{"compound": "2H-AlN", "system": "Er substitutional on Al, neutral, 1e20 defects/cm³, averaged over directions", "method": "r²SCAN + T-matrix and Boltzmann transport", "remark": "this method missed its lab check", "loss of lattice thermal conductivity (LTC) at 300 K [%]": 67, "extra thermal resistivity at T = 300 K [m K/kW]": 5.8}
{"compound": "zinc-blende SiC", "system": "Ti interstitial, charge +4, no free-carrier scattering, 1e20 defects/cm³", "method": "HSE06 (partly with r²SCAN force constants) + T-matrix and Boltzmann transport", "remark": "the same calculation in r2SCAN missed its lab check on dopants that give free carriers; the defect's scattering is probably a little low; may not be converged in the phonon mesh; from a small supercell, whose images affect the defect strongly", "loss of lattice thermal conductivity (LTC) at 300 K [%]": 57, "extra thermal resistivity at T = 300 K [m K/kW]": 2.4}
{"compound": "wurtzite GaN", "space_group": "P6_3mc", "system": "O interstitial, neutral, 1e20 defects/cm³, averaged over directions", "method": "HSE06 (partly with r²SCAN force constants) + T-matrix and Boltzmann transport", "remark": "the same calculation in r2SCAN missed its lab check", "loss of lattice thermal conductivity (LTC) at 300 K [%]": 61, "extra thermal resistivity at T = 300 K [m K/kW]": 6.5}
{"compound": "wurtzite ZnO", "system": "vanadium substitutional on Zn, charge +3, no free-carrier scattering, 1e20 defects/cm³, averaged over directions", "method": "PBEsol (partly with r²SCAN force constants) + T-matrix and Boltzmann transport", "remark": "the same calculation in r2SCAN missed its lab check on dopants that give free carriers; the defect's scattering is probably a little low", "loss of lattice thermal conductivity (LTC) at 300 K [%]": 45, "extra thermal resistivity at T = 300 K [m K/kW]": 18}
{"compound": "diamond-cubic Ge", "system": "Se at a substitutional site, neutral, 1e20 defects/cm³", "method": "PBEsol (partly with r²SCAN force constants) + T-matrix and Boltzmann transport", "remark": "the same calculation in r2SCAN missed its lab check; rough, as its electronic state depends on the k-points; the host's gap nearly or wholly closes in this functional; the force constants are rough", "loss of lattice thermal conductivity (LTC) at 300 K [%]": 35, "extra thermal resistivity at T = 300 K [m K/kW]": 11}
{"compound": "MgO", "space_group": "Fm-3m", "system": "F interstitial, charge -1, no free-carrier scattering, 1e20 defects/cm³", "method": "HSE06 (partly with r²SCAN force constants) + T-matrix and Boltzmann transport", "remark": "the same calculation in r2SCAN missed its lab check on dopants that give free carriers; the defect's scattering is probably a little low; may not be converged in the phonon mesh", "loss of lattice thermal conductivity (LTC) at 300 K [%]": 35, "extra thermal resistivity at T = 300 K [m K/kW]": 9.7}
{"compound": "zinc-blende GeSi", "system": "W interstitial, ordered model, neutral, 1e20 defects/cm³", "method": "PBEsol (partly with r²SCAN force constants) + T-matrix and Boltzmann transport", "remark": "the same calculation in r2SCAN missed its lab check; from a small supercell, whose images affect the defect strongly; the real, disordered material conducts heat much less well; the force constants are rough", "loss of lattice thermal conductivity (LTC) at 300 K [%]": 71, "extra thermal resistivity at T = 300 K [m K/kW]": 23}
{"compound": "zinc-blende GaAs", "system": "Sc substitutional on Ga, neutral, 1e20 defects/cm³", "method": "r²SCAN + T-matrix and Boltzmann transport", "remark": "this method missed its lab check", "loss of lattice thermal conductivity (LTC) at 300 K [%]": 39, "extra thermal resistivity at T = 300 K [m K/kW]": 15}
{"compound": "cubic BAs", "space_group": "F-43m", "system": "Cu substitutional on B, charge -2, no free-carrier scattering, 1e20 defects/cm³", "method": "r²SCAN + T-matrix and Boltzmann transport", "remark": "this method missed its lab check on dopants that give free carriers", "loss of lattice thermal conductivity (LTC) at 300 K [%]": 90, "extra thermal resistivity at T = 300 K [m K/kW]": 6.0}
{"compound": "zinc-blende BP", "system": "C substitutional on P, charge -1, no free-carrier scattering, 1e20 defects/cm³", "method": "r²SCAN + T-matrix and Boltzmann transport", "remark": "this method missed its lab check on dopants that give free carriers", "loss of lattice thermal conductivity (LTC) at 300 K [%]": 23, "extra thermal resistivity at T = 300 K [m K/kW]": 0.63}
{"compound": "beta-Ga2O3", "space_group": "C2/m", "system": "Cu interstitial, charge +1, no free-carrier scattering, 1e20 defects/cm³, averaged over directions", "method": "PBEsol (partly with r²SCAN force constants) + T-matrix and Boltzmann transport", "remark": "the same calculation in r2SCAN missed its lab check on dopants that give free carriers; the defect's scattering is probably a little low; probably a little high, from the phonon mesh", "loss of lattice thermal conductivity (LTC) at 300 K [%]": 16, "extra thermal resistivity at T = 300 K [m K/kW]": 12}
{"compound": "c-In2O3", "system": "Hf substitutional on In, C2-symmetric In site, charge +1, no free-carrier scattering, 1e20 defects/cm³", "method": "PBEsol (partly with r²SCAN force constants) + T-matrix and Boltzmann transport", "remark": "the same calculation in r2SCAN missed its lab check on dopants that give free carriers; the defect's scattering is probably a little low", "loss of lattice thermal conductivity (LTC) at 300 K [%]": 4.6, "extra thermal resistivity at T = 300 K [m K/kW]": 3.8}
{"compound": "ZnInGaO4", "space_group": "R3m", "system": "W substitutional on In, ordered model, charge +3, no free-carrier scattering, 1e20 defects/cm³, averaged over directions", "method": "HSE06 (partly with r²SCAN force constants) + T-matrix and Boltzmann transport", "remark": "the same calculation in r2SCAN missed its lab check on dopants that give free carriers; the defect's scattering is probably a little low; the change in the bonds probably reaches beyond the atoms calculated; the real, disordered material conducts heat much less well; probably a little high, from the phonon mesh", "loss of lattice thermal conductivity (LTC) at 300 K [%]": 38, "extra thermal resistivity at T = 300 K [m K/kW]": 24}
{"compound": "cubic diamond (C)", "system": "La at a substitutional site, charge -1, no free-carrier scattering, 1e20 defects/cm³", "method": "HSE06 (partly with r²SCAN force constants) + T-matrix and Boltzmann transport", "remark": "the same calculation in r2SCAN missed its lab check on dopants that give free carriers; from a small supercell, whose images affect the defect strongly", "loss of lattice thermal conductivity (LTC) at 300 K [%]": 84, "extra thermal resistivity at T = 300 K [m K/kW]": 2.0}
{"compound": "wurtzite BeO", "space_group": "P63mc", "system": "Hf on Be's site, charge +2, no free-carrier scattering, 1e20 defects/cm³, averaged over directions", "method": "HSE06 (partly with r²SCAN force constants) + T-matrix and Boltzmann transport", "remark": "the same calculation in r2SCAN missed its lab check on dopants that give free carriers; the defect's scattering is probably a little low; rough, as a distortion around the defect is nearly unstable", "loss of lattice thermal conductivity (LTC) at 300 K [%]": 67, "extra thermal resistivity at T = 300 K [m K/kW]": 5.3}
{"compound": "beta-Si3N4", "space_group": "P6_3/m", "system": "H substitutional on N, 2c (on the threefold axis) N site, charge +2, no free-carrier scattering, 1e20 defects/cm³, averaged over directions", "method": "HSE06 (partly with r²SCAN force constants) + T-matrix and Boltzmann transport", "remark": "the same calculation in r2SCAN missed its lab check on dopants that give free carriers; the defect's scattering is probably a little low; this method makes the pure crystal's conductivity far too high; a defect's relative effect may be much too large; rough, as a distortion around the defect is nearly unstable", "loss of lattice thermal conductivity (LTC) at 300 K [%]": 54}
{"compound": "zinc-blende InP", "system": "C substitutional on P, charge -1, no free-carrier scattering, 1e20 defects/cm³", "method": "PBEsol (partly with r²SCAN force constants) + T-matrix and Boltzmann transport", "remark": "the same calculation in r2SCAN missed its lab check on dopants that give free carriers; the defect's scattering is probably a little low", "loss of lattice thermal conductivity (LTC) at 300 K [%]": 35, "extra thermal resistivity at T = 300 K [m K/kW]": 10}
{"compound": "diamond cubic Si", "system": "Pt at a substitutional site, neutral, 1e20 defects/cm³", "method": "r²SCAN + T-matrix and Boltzmann transport", "remark": "this method missed its lab check; rough, as its electronic state depends on the k-points; rough, as an atom is too loosely held to be harmonic", "loss of lattice thermal conductivity (LTC) at 300 K [%]": 83, "extra thermal resistivity at T = 300 K [m K/kW]": 30}
{"compound": "c-BN", "system": "C substitutional on N, charge -1, no free-carrier scattering, 1e20 defects/cm³", "method": "HSE06 (partly with r²SCAN force constants) + T-matrix and Boltzmann transport", "remark": "the same calculation in r2SCAN missed its lab check on dopants that give free carriers; the defect's scattering is probably a little low", "loss of lattice thermal conductivity (LTC) at 300 K [%]": 1.8, "extra thermal resistivity at T = 300 K [m K/kW]": 0.021}
{"compound": "zinc-blende AlP", "space_group": "F-43m", "system": "Si interstitial, charge +2, no free-carrier scattering, 1e20 defects/cm³", "method": "r²SCAN + T-matrix and Boltzmann transport", "remark": "this method missed its lab check on dopants that give free carriers; the defect's scattering is probably a little low; rough, as an atom is too loosely held to be harmonic", "loss of lattice thermal conductivity (LTC) at 300 K [%]": 63, "extra thermal resistivity at T = 300 K [m K/kW]": 16}
{"compound": "monoclinic ZrO2", "system": "In substitutional on Zr, charge -1, no free-carrier scattering, 1e20 defects/cm³, averaged over directions", "method": "r²SCAN + T-matrix and Boltzmann transport", "remark": "this method missed its lab check on dopants that give free carriers; the defect's scattering is probably a little low; the host's anharmonic force constants fit less well than usual", "loss of lattice thermal conductivity (LTC) at 300 K [%]": 6.1, "extra thermal resistivity at T = 300 K [m K/kW]": 6.0}
{"compound": "monoclinic HfO2", "system": "Sn substitutional on Hf, neutral, 1e20 defects/cm³, averaged over directions", "method": "HSE06 (partly with r²SCAN force constants) + T-matrix and Boltzmann transport", "remark": "the same calculation in r2SCAN missed its lab check; the host's anharmonic force constants fit less well than usual", "loss of lattice thermal conductivity (LTC) at 300 K [%]": 6.5, "extra thermal resistivity at T = 300 K [m K/kW]": 5.3}
{"compound": "alpha-Al2O3", "space_group": "R-3c", "system": "As substitutional on O, charge -1, no free-carrier scattering, 1e20 defects/cm³, averaged over directions", "method": "r²SCAN + T-matrix and Boltzmann transport", "remark": "this method missed its lab check on dopants that give free carriers; the defect's scattering is probably a little low", "loss of lattice thermal conductivity (LTC) at 300 K [%]": 36, "extra thermal resistivity at T = 300 K [m K/kW]": 15}
{"compound": "zinc-blende GaP", "space_group": "F-43m", "system": "Cu substitutional on Ga, charge -2, no free-carrier scattering, 1e20 defects/cm³", "method": "r²SCAN + T-matrix and Boltzmann transport", "remark": "this method missed its lab check on dopants that give free carriers; the defect's scattering is probably a little low; the change in the bonds probably reaches beyond the atoms calculated", "loss of lattice thermal conductivity (LTC) at 300 K [%]": 19, "extra thermal resistivity at T = 300 K [m K/kW]": 2.2}
{"compound": "GaSb-I", "system": "H substitutional on Sb, charge -2, H relaxed off the site, like an interstitial beside a vacancy, no free-carrier scattering, 1e20 defects/cm³", "method": "PBEsol (partly with r²SCAN force constants) + T-matrix and Boltzmann transport", "remark": "the same calculation in r2SCAN missed its lab check on dopants that give free carriers; the defect's scattering is probably a little low; from a small supercell, whose images affect the defect strongly; the host's gap nearly or wholly closes in this functional; rough, as an atom is too loosely held to be harmonic", "loss of lattice thermal conductivity (LTC) at 300 K [%]": 79, "extra thermal resistivity at T = 300 K [m K/kW]": 130}
{"compound": "B3 AlSb", "system": "C substitutional on Sb, charge -1, no free-carrier scattering, 1e20 defects/cm³", "method": "r²SCAN + T-matrix and Boltzmann transport", "remark": "this method missed its lab check on dopants that give free carriers; the defect's scattering is probably a little low", "loss of lattice thermal conductivity (LTC) at 300 K [%]": 61, "extra thermal resistivity at T = 300 K [m K/kW]": 25}